Within DFT-r2SCAN, VAgAu₂ [P4/mmm] is found to have a mean Bader charge on vanadium atoms of 1.14 e, a mean Bader charge on silver atoms of 0.13 e and a mean Bader charge on gold atoms of -0.63 e. Within r²SCAN+U, Na2Cu5Si4O14 [P-1] is found to have a mean Bader charge on sodium atoms of 0.88 e, a mean Bader charge on copper atoms of 1.25 e, a mean Bader charge on silicon atoms of 3.32 e and a mean Bader charge on oxygen atoms of -1.52 e. RbTlWBr₆ [P3̄1c] was studied in r²SCAN+U+rVV10, where its mean Bader charge on rubidium atoms equals 0.86 e, its mean Bader charge on thallium atoms equals 0.72 e, its mean Bader charge on tungsten atoms equals 1.86 e and its mean Bader charge on bromine atoms equals -0.57 e. Within DFT-r2SCAN, Sr₂CuAu₂ [Immm] is found to have a mean Bader charge on strontium atoms of 1.35 e, a mean Bader charge on copper atoms of -0.26 e and a mean Bader charge on gold atoms of -1.22 e. K₂Ba(SO₄)₂ [R3̄m] was studied in DFT-r2SCAN, where its mean Bader charge on potassium atoms equals 0.89 e, its mean Bader charge on barium atoms equals 1.70 e, its mean Bader charge on sulfur atoms equals 4.06 e and its mean Bader charge on oxygen atoms equals -1.45 e. Within DFT-r2SCAN, MnNiSi [P21/m] is found to have a mean Bader charge on manganese atoms of 0.69 e, a mean Bader charge on nickel atoms of -0.57 e and a mean Bader charge on silicon atoms of -0.11 e. La₂EuGe₂S₈ [Cc] was studied in r²SCAN+rVV10, where its mean Bader charge on lanthanum atoms equals 1.98 e, its mean Bader charge on europium atoms equals 1.56 e, its mean Bader charge on germanium atoms equals 1.39 e and its mean Bader charge on sulfur atoms equals -1.04 e. MgZn13 [Fm-3c] was studied in DFT-r2SCAN, where its mean Bader charge on magnesium atoms equals 1.45 e and its mean Bader charge on zinc atoms equals -0.11 e. Within r²SCAN+rVV10, Cs2PdSeS [Imm2] is found to have a mean Bader charge on cesium atoms of 0.76 e, a mean Bader charge on palladium atoms of 0.14 e, a mean Bader charge on selenium atoms of -0.77 e and a mean Bader charge on sulfur atoms of -0.89 e. Within DFT-r2SCAN, Ru₂TiSi [P4/mmm] is found to have a mean Bader charge on ruthenium atoms of -0.91 e, a mean Bader charge on titanium atoms of 1.48 e and a mean Bader charge on silicon atoms of 0.35 e. Within DFT-r2SCAN, Sc2MoPt9 [P4/mmm] is found to have a mean Bader charge on scandium atoms of 1.72 e, a mean Bader charge on molybdenum atoms of 1.28 e and a mean Bader charge on platinum atoms of -0.53 e. Tl₃Mn₂ScSe₆ [C2/m] was studied in DFT-r2SCAN, where its mean Bader charge on thallium atoms equals 0.55 e, its mean Bader charge on manganese atoms equals 1.20 e, its mean Bader charge on scandium atoms equals 1.80 e and its mean Bader charge on selenium atoms equals -0.98 e.